Within r2SCAN, wurtzite ZnS is found to have a vibrations' share of the magnesium compound's zinc blende above its rock salt, at 1000 K of 9 meV per formula unit.